r²SCAN gives an N dangling bond (backed by two Si) with added H near the interface of SiO2 on Si3N4 (4.4 Å into the amorphous Si3N4 from interface 1) (remark: one site in one model; shallow levels aren't counted; a lower structure may be missing) a stable defect charge from VBM to CBM of amorphous Si₃N₄ of 0.00 e.